Simulation summary

| Formula | Symmetry | System | Method | Remark | Defect formation energy [eV] |
|---|---|---|---|---|---|
| 4Hb-tantalum diselenide | - | neutral Ta vacancy (V_Ta) (site 1 of 2), 36-atom cell, Se-rich | PBE+D3(BJ) | - | 1.36 |
| Ge2Si5 | C2/m | neutral Ge vacancy (next to 1 Ge and 3 Si), 42-atom cell, Si-rich | DFT-PBEsol | - | 3.14 |
| rhombohedral B2NP | R3m | neutral B vacancy (V_B) (next to 3 N and 1 P), 28-atom cell, from the pure elements | PET-OMat-S (machine-learned potential) | - | 1.18 |
| β-silicon nitride | P63/m | neutral N self-interstitial (N_i), 28-atom cell, N-rich | PET-OMat-S+D3(BJ) (machine-learned potential) | - | 4.93 |
| tetragonal WSi2 | I4/mmm | neutral H interstitial, 27-atom cell, from the pure elements | DFT-PBEsol | - | 1.44 |
| rhombohedral molybdenum diboride | - | neutral Mo vacancy (V_Mo), 24-atom cell, Mo-rich | DFT-PBEsol | - | 3.75 |
| rhombohedral InAlS3 | R-3 | neutral In vacancy (V_In), 30-atom cell, from the pure elements | DFT (LDA) | doubtful: it includes the strain energy of another functional's geometry | 5.21 |
| Nb2WMoSe8 | Pmm2 | neutral Se vacancy (next to 2 Mo and 1 Nb), 24-atom cell, from the pure elements | optB88-vdW | doubtful: it includes the strain energy of another functional's geometry | 2.60 |
| monoclinic In3Sb2As | P21 | neutral Sb on the As site (Sb_As), 24-atom cell, from the pure elements | r²SCAN+SOC | doubtful: it includes the strain energy of another functional's geometry | 0.16 |
| trigonal GeSi2C2Sn | P3m1 | neutral Sn vacancy (V_Sn), 24-atom cell, from the pure elements | PET-OMAD-S (machine-learned potential) | - | 4.28 |
| rhombohedral nickel (Ni) | R-3m | neutral N interstitial (N_i), under +1.6% of biaxial strain in the (111) plane, 27-atom cell, from the pure elements | DFT-PBE | - | 0.82 |
| rhombohedral WMoB4 | R3m | neutral W on the Mo site (W_Mo), 24-atom cell, from the pure elements | DFT-PBE | doubtful: it includes the strain energy of another functional's geometry | 0.28 |
| SnGe15 | P3m1 | neutral Ge vacancy (site 4 of 15), 48-atom cell, Sn-rich | AM05 | doubtful: it includes the strain energy of another functional's geometry | 2.17 |
| rhombohedral GaAlO3 | R32 | neutral Ga vacancy (V_Ga), 40-atom cell, from the pure elements | PET-OMat-S (machine-learned potential) | - | 8.30 |
| W2S3Se | P3m1 | neutral Se-on-W antisite (next to 6 S), 24-atom cell, from the pure elements | PBE+D3(BJ) | - | 5.91 |
| GaAlAsSb | P3m1 | neutral As-on-Sb antisite, 36-atom cell, from the pure elements | MACE-MPA-0 (machine-learned potential) | - | -0.49 |
| monoclinic SnGe5Se6 | Pm | neutral Se self-interstitial (Se_i), 24-atom cell, from the pure elements | PET-MAD-S 1.6 (machine-learned potential) | - | 1.73 |
| Cd3SeTe2 | C2 | neutral Te vacancy, 24-atom cell, from the pure elements | PET-OMAD-S (machine-learned potential) | - | 2.13 |
| monoclinic Ti2SiGe | C2/m | neutral Ge vacancy (V_Ge), under +2.4% of biaxial strain in the (001) plane (on the ordered crystal's own axes), 36-atom cell, from the pure elements | WC | doubtful: it includes the strain energy of another functional's geometry | 1.67 |
| LaFeSi | P4/nmm | neutral Fe vacancy, 24-atom cell, from the pure elements | DFT-r2SCAN | - | 0.97 |
| tetragonal LiFeP | P4/nmm | neutral Li vacancy (V_Li), 24-atom cell, from the pure elements | DFT-r2SCAN | - | 1.68 |
| In5AlSb6 | Pmm2 | neutral Al-on-In antisite (site 2 of 3), 24-atom cell, from the pure elements | DFT-PBE | doubtful: it includes the strain energy of another functional's geometry | -0.19 |
| PtPd4 | R-3m | neutral Pt-on-Pd antisite (next to 9 Pd and 3 Pt), 35-atom cell, Pd-rich | PET-MAD-S 1.6 (machine-learned potential) | - | 0.06 |
| hexagonal Ru5Pt | P-6m2 | neutral Ru vacancy (V_Ru) (site 2 of 3), under +1.5% of biaxial strain in the (0001) plane, 24-atom cell, Ru-rich | DFT-PBEsol | doubtful: it includes the strain energy of another functional's geometry | 3.70 |
| trigonal Ga4N3P | P3m1 | neutral N vacancy (V_N) (site 2 of 3), 32-atom cell, from the pure elements | PET-OMat-S (machine-learned potential) | - | 2.95 |
| trigonal SnSi5C6 | P3m1 | neutral Si vacancy (V_Si) (site 3 of 5), 48-atom cell, from the pure elements | PET-OMat-S+D3(BJ) (machine-learned potential) | - | 7.06 |
| tetragonal Cu2NF | P-4m2 | neutral Cu vacancy (V_Cu), 32-atom cell, from the pure elements | DFT (LDA) | doubtful: it includes the strain energy of another functional's geometry | 1.63 |
| orthorhombic ZrTiSi4 | Amm2 | neutral Si vacancy (V_Si) (site 3 of 4), 54-atom cell, from the pure elements | DFT-PBEsol | - | 1.59 |
| rhombohedral WSiC2 | R3m | neutral C vacancy (V_C) (3-fold site), 28-atom cell, from the pure elements | LAK | doubtful: it includes the strain energy of another functional's geometry | 0.95 |
| monoclinic Ga5As4Sb | Cm | neutral As vacancy (V_As) (site 4 of 4), 30-atom cell, from the pure elements | PET-OMAD-S (machine-learned potential) | - | 2.80 |
| cubic Ru2CoSn | Fm-3m | neutral Sn on the Co site (Sn_Co), 32-atom cell, from the pure elements | rSCAN | doubtful: it includes the strain energy of another functional's geometry | 0.03 |
| HfTaSi | Pnma | neutral Hf vacancy, 24-atom cell, from the pure elements | DFT-PBEsol | - | 5.06 |